Simulation summary

[RPBE//rev-vdW-DF2] Al(hfac)(CH3)2 adsorbed on Rh(111), hfac: hexafluoroacetylacetonate (remark: the same calculation in rev-vdW-DF2 missed its lab check; a bond is so stretched that an adsorbate may be little more than its pieces; some starts fell apart, so it may be short-lived): adsorption energy E_ads (negative = bound) = 0.30 eV, E_form (ref. Al(s), CH₄(g), H₂O(g), HF(g), H₂(g)) = 11.34 eV